Calculated properties

Ag3 K1 Se4 Sn1 (space group P-43m) by PBEsol (remark: doubtful) -> average high-frequency dielectric constant 5.777, mean long-wavelength refractive index 2.404
Ag1 As2 Cd1 La1 (space group P3m1), lattice fixed to that of LaAgCdP2 by PBEsol (remark: doubtful) -> average high-frequency dielectric constant 18.66, mean long-wavelength refractive index 4.320
ordered Cs2AuSb0.5As0.5 (space group Amm2) by PBEsol (remark: doubtful) -> average high-frequency dielectric constant 7.527, mean long-wavelength refractive index 2.744
Ag2 H6 Li1 Rh1 (space group P-3m1) by r2SCAN+D3(BJ)-ATM -> average high-frequency dielectric constant 4.722, mean long-wavelength refractive index 2.173
ordered Sn0.5Si2.5N4 (space group Pm) by r2SCAN+D3(BJ)-ATM -> average high-frequency dielectric constant 4.290, mean long-wavelength refractive index 2.071
Cs1 S2 Sc1 (space group R3m) by r2SCAN -> average high-frequency dielectric constant 5.295, mean long-wavelength refractive index 2.301, extraordinary minus ordinary refractive index -0.188
SrAlInSnO6 (space group R3), -1% biaxial strain in the (11-20) plane by r2SCAN+D3(BJ) -> average high-frequency dielectric constant 3.214, mean long-wavelength refractive index 1.793
Al2CF2 (space group P-3m1) by PBEsol (remark: doubtful) -> average high-frequency dielectric constant 3.439, mean long-wavelength refractive index 1.854
HgHI (space group P1) by SG4 -> average high-frequency dielectric constant 5.259, mean long-wavelength refractive index 2.293
Ca1 Mg1 O8 Y4 (space group Amm2) by r2SCAN -> average high-frequency dielectric constant 3.847, mean long-wavelength refractive index 1.961
Ag1 Br6 Fr2 Lu1 (space group Fm-3m) by PBEsol -> average high-frequency dielectric constant 3.924, mean long-wavelength refractive index 1.981, extraordinary minus ordinary refractive index 0.000
Ba1 Ga2 Se4 (space group Cccm) by r2SCAN+D4 -> average high-frequency dielectric constant 5.364, mean long-wavelength refractive index 2.316
Ca1 Ge1 O5 Zr1 (space group C2/c) by PBEsol -> average high-frequency dielectric constant 3.948, mean long-wavelength refractive index 1.987
ordered Cd0.4Zn0.6S0.4Se0.6 (space group R3m) by r2SCAN+D4 (remark: doubtful) -> average high-frequency dielectric constant 6.115, mean long-wavelength refractive index 2.473
K3Cu3As2 (space group R-3m) by PBEsol (remark: doubtful) -> average high-frequency dielectric constant 8.274, mean long-wavelength refractive index 2.877
Br1 Cl2 F4 I1 K4 (space group Amm2) by PBEsol -> average high-frequency dielectric constant 2.732, mean long-wavelength refractive index 1.653